First-principles data

ωB97M-V/SMD//B3LYP-D4 predicts that the intermediate in the aqueous oxidation of the Si-Ge bond of SiH-Ge at a corner of a ten-atom cage cut from silicon and capped with H, as on a (111) face, with Si elsewhere (a cluster model of SiGe) by H2O2 (3 further explicit waters, etchant at 1 mol/L, multistep oxidation; at this point: adduct) has a Si-Ge Wiberg bond order (bond to the leaving group) of 0.69, an IAO charge on the central Si atom of 0.38 e, an intrinsic atomic orbital (IAO) charge of the departing germanium of -0.12 e and a Wiberg bond order (WBO) of the new silicon–oxygen bond of 0.35. ωB97M-V/SMD//B3LYP-D4 predicts that the first transition state in the aqueous cleavage of the Si-Ge bond of Si(OSiH3)2(GeH3)-GeH3 (a cluster model of SiGe under its native oxide) by F⁻ (3 further explicit waters, etchant at 1 mol/L, associative path; at this point: Si-F forms) has a Si-Ge Wiberg bond order (bond to the leaving group) of 0.91, an IAO charge on the central Si atom of 1.15 e, an intrinsic atomic orbital (IAO) charge of the departing germanium of 0.18 e and a Wiberg index for the partially formed Si-F bond of 0.20. ωB97M-V/SMD//B3LYP-D4 gives the intermediate in the aqueous oxidation of the Si-Ge bond of SiH2(OH)-Ge(GeH3)3 (a cluster model of SiGe) by HO2⁻ (3 further explicit waters, etchant at 1 mol/L, multistep oxidation; at this point: adduct) a Si-Ge Wiberg bond order (bond to the leaving group) of 0.61, an IAO charge on the central Si atom of 1.12 e and an intrinsic atomic orbital (IAO) charge of the departing germanium of -0.27 e. ωB97M-V/SMD//B3LYP-D4 predicts that the 1st TS of Si-Ge scission in SiGe wet etching (etchant HF, water solvent, cluster model SiH(SiH₃)₂-GeH₃) (3 further explicit waters, etchant at 1 mol/L, associative path; at this point: Si-F forms and 2 H transfers) has a Si-Ge Wiberg bond order (bond to the leaving group) of 0.74, an IAO charge on the central Si atom of 0.39 e, an intrinsic atomic orbital (IAO) charge of the departing germanium of -0.01 e and a Wiberg index for the partially formed Si-F bond of 0.27. ωB97M-V/SMD//B3LYP-D4 gives the second transition state in the aqueous oxidation of the Si-Ge bond of SiH(GeH3)2-GeH3 (a cluster model of SiGe) by HO2⁻ (3 further explicit waters, etchant at 1 mol/L, multistep oxidation; at this point: Ge-O forms, Si-Ge breaks and O-O breaks) a Si-Ge Wiberg bond order (bond to the leaving group) of 0.66, an IAO charge on the central Si atom of 0.55 e and an intrinsic atomic orbital (IAO) charge of the departing germanium of 0.19 e.